At the DFT (r2SCAN) level, Ga4Al3PAs6 (R3m) shows an energy of formation of -0.5 eV/atom.